Calculated properties

crystal & space group & system & experimental value & theory & remark & result \\
\hline
pyrite-type tin dioxide & Pa3̄, cubic & - & SnO2 (P42/mnm): band gap = 3.6 eV (n-type) & PBEsol & - & theoretical direct gap Eg,dir 0.890 eV \\
YAgSSe & R3̄m, rhombohedral & - & - & r2SCAN & - & atomic volume 23.3 Å^3/atom \\
Al3P2As & Imm2 & - & - & PET-MAD-S 1.6 (machine-learned potential) & - & θD from elastic constants 475.6 K \\
Rb₂ZnO₂ & I4/mmm, tetragonal & - & - & PBEsol & - & lowest q = 0 optical phonon frequency ν_opt (minus sign if imaginary) 59.29 cm-1; orientationally averaged electronic relative permittivity εr,∞ 2.975; polarization-averaged long-wavelength refractive index 1.725 \\
ordered In₀.₇₅Al₀.₂₅As & P4̄3m, cubic & - & - & PBEsol & - & lowest q = 0 optical phonon frequency ν_opt (minus sign if imaginary) 47.66 cm-1; directionally averaged lattice thermal conductivity κL at 300 K 15.24 W m-1 K-1; isotopically pure lattice thermal conductivity κ_pure at 300 K, averaged over x, y and z 15.26 W m-1 K-1 \\
LiYAuIn & F-43m & - & - & PBEsol & - & speed of sound (longitudinal, polycrystalline) 4.099 km s⁻¹; transverse acoustic velocity vT in polycrystalline form 2.327 km s⁻¹; θD from elastic constants 287.1 K \\
SrCaSc₂As₂O₂ & Pm, monoclinic & - & - & r2SCAN & - & mean bond length between the As site and its 2 nearest neighbours 2.909 angstrom \\
CaAl2S4 & P-42m & - & - & HSE06 & - & lowest q = 0 optical phonon frequency ν_opt (minus sign if imaginary) 100.7 cm-1 \\
MgY2ScO & P4/mmm & - & - & HISS & doubtful: it relaxed to a cell whose proportions differ from the given one's by over 8% & elastic constant C33 184.6 GPa; elastic constant C44 71.88 GPa; νH 0.202; speed of sound (longitudinal, polycrystalline) 5.870 km s⁻¹; transverse acoustic velocity vT in polycrystalline form 3.586 km s⁻¹; θD from elastic constants 422.8 K \\
CuAuCdGeS₃Te & P1, triclinic & - & - & PBEsol & - & Γ-point frequency of the computational cell's topmost phonon branch 348.4 cm-1; Cu₂CdGeS₃Te–Au₂CdGeS₃Te mixing energy (Cm endmembers as reference) 0.012 meV per atom \\
TaGaOCl4 & C2 & - & - & r2SCAN+rVV10 & - & E_f -1.72 eV per atom \\
Ta₂V₃Re & R3̄m, rhombohedral & - & - & PET-OMat-S (machine-learned potential) & - & polycrystalline shear modulus in the Voigt-Reuss-Hill approximation 92.82 GPa; aggregate Young's modulus Y (VRH) 244.6 GPa; elastic constant C11 328.1 GPa; elastic constant C12 152.2 GPa; elastic constant C13 169.8 GPa; elastic constant C33 383.5 GPa \\
TaRuIrAl & Pmmm & - & - & LAK & - & theoretical band gap 0.00 eV \\
ordered Cs₀.₅Rb₀.₅Te & Pmc2₁, orthorhombic & +2% biaxial strain in (001), no Poisson relaxation & - & r2SCAN & - & strain-induced change in total energy 2.877 meV per atom; mean in-plane stress (negative in compression) 0.499 GPa \\
Ta4ZrRh & P4/mmm & - & - & HISS & - & atomic volume 18.0 Å^3/atom \\
Ba₂Ir₂CoRhB₄ & C222, orthorhombic & - & - & BEEF-vdW & - & DOS near EF (about ±0.4 eV) 0.330 states/eV per atom; BaIrRhB₂–BaIrCoB₂ mixing energy (I4̄m2 endmembers as reference) 3.852 meV per atom \\